Simulation summary

r²SCAN run on Th2Mn2In (space group Cmmm, orthorhombic) finished: shear modulus = 33 GPa, Young's modulus = 84 GPa